Simulation summary

1. Zn$_{16}$AsSe$_{15}$ (Cm, #8): r²SCANh magnetic moment 0.03 μB per atom
2. VF4 (P21/c): DFT-r2SCAN magnetic moment 0.00 μB per atom